Simulation summary

At the r²SCAN level, a single gallium impurity atom in B20 CoSi [P2_13, #198] shows a heat of solution of Ga on Si's site of -0.15 eV, a heat of solution of Ga on Si's site at saturation of 0.23 eV and a change of volume by one atom of Ga on Si's site of 3.0 Å³.